We ran rev-vdW-DF2//r2SCAN+rVV10 on the removal of one surface atom as GeS(g) on initially clean Ge(100)-p(2×2) with buckled dimers after adsorption of 0.8 S atoms per nm² (surface area of 1.28 nm² per cell) (remark: not checked against measurements; an upper bound) and found that its lowest-energy removal cost among the sites examined, any ligands taken off the surface is 2.52 eV.
When the loss of H⁺ from the neutral complex [Pb(C₂H₆O₇P₂)(H₂O)₃] to give [Pb(C₂H₅O₇P₂)(H₂O)₃]⁻ in water (ligand, in any protonation state: 1-hydroxyethane-1,1-diphosphonate) is calculated with PBE0-D3(BJ)/SMD//B3LYP-D4 with no outer waters and a literature proton hydration energy (remark: the same calculation in ωB97M-V/SMD missed its lab check; the method's mean absolute error on like measurements is 4.1 log units), the acid dissociation exponent at 25 °C is 8.4.
We ran HSE06 on r2SCAN geometries on an O atom (bonded to 2 Ga and 1 Zn; 3.13 Å from the defect) at interstitial H (charge -1; as a hydroxyl; nearest metals Ga at 2.4 Å, Zn at 2.5 Å, Zn at 3.1 Å, Ga at 3.1 Å and Zn at 3.2 Å) in amorphous Ga-Zn mixed oxide with a molar Ga-to-Zn ratio of 2:1 (remark: such values missed their lab check; a learned potential made the glass; it may ionize in a larger cell; metals trap two of the electrons) and found that its NQCC C_Q for ¹⁷O is 3.76 MHz.
We ran DD-PBE0 on HSE06 geometries on a N–N defect pair (N_O–N_O) in rutile SnO₂ (space group #136) (charge +2, spin 1, about C1 symmetry, nucleus: N with 1 N at 1.28 Å and 2 Sn at 2.12 to 2.34 Å, part of the defect and with the most spin) (remark: the sign means little, as η is near 1) and found that its quadrupolar coupling constant CQ for nitrogen-14 is 0.71 MHz.
When a Pt–As defect pair (Pt_Si–As_Si) in Si (lowest-energy configuration for each charge state) is calculated with HSE, the Fermi level above EV at which the stable charge state changes between +1 and 0, for a hydrostatic volume change of -1.5% is 0.608 eV, the Fermi level above EV at which the stable charge state changes between +1 and 0, for a hydrostatic volume change of +1.5% is 0.603 eV, the charge transition level ε(+1/0) relative to the VBM at -2% biaxial strain in the (001) plane, most favorable defect orientation is 0.460 eV, the charge transition level ε(+1/0) relative to the VBM at +2% biaxial strain in the (001) plane, most favorable defect orientation is 0.340 eV, the thermodynamic transition level (+1/0) relative to the valence band maximum, uniaxial stress along [110] giving -1% strain, energetically preferred orientation is 0.501 eV and the thermodynamic transition level (+1/0) relative to the valence band maximum, uniaxial stress along [110] giving +1% strain, energetically preferred orientation is 0.579 eV.
We ran transition-state theory with Eckart tunneling on ωB97M-V//ωB97X-D3(BJ) on the gas-phase abstraction Rh(MeCp)(chd) + OH → Rh(cyclo[CH2CHCHCHCHCH])(MeCp) + H2O (chd: 1,3-cyclohexadiene) (remark: not checked against measurements; in ωB97M-V at 300 °C it's limited by collisions, so only an upper bound; part of the path wasn't followed, so the barrier may be higher; overstated, as the saddle lies below the reactants) and found that its log10 of the per-collision reaction probability at 100 °C in the high-pressure limit is 0.0, its log10 of the per-collision reaction probability at 200 °C in the high-pressure limit is 0.0, its log10 of the per-collision reaction probability at 300 °C in the high-pressure limit is 0.0 and its log10 of the per-collision reaction probability at 400 °C in the high-pressure limit is -0.2.
When an O atom (bonded to 2 Ga and 1 Zn at 1.85 to 1.96 Å) in amorphous Ga-Zn mixed oxide with a molar Ga-to-Zn ratio of 1:1 (undefected host, quenched structure no. 4) is calculated with HSE06 on r2SCAN geometries (remark: such values missed their lab check; a learned potential made the glass), the NQCC C_Q for ¹⁷O is 6.01 MHz.
We ran r2SCAN on HSE06 geometries on F on O's site next to Ge on La's site in hexagonal La2O3 (space group P-3m1) (charge -1, spin 1/2, on the O site with 4 La at a mean 2.39 Å, about C1 symmetry) (remark: this charge is never the stable one) and found that its N↑ − N↓ summed over all F atoms is 0.01 electrons, its N↑ − N↓ summed over all Ge atoms is 0.48 electrons, its N↑ − N↓ summed over all La atoms is 0.17 electrons and its N↑ − N↓ summed over all O atoms is 0.35 electrons.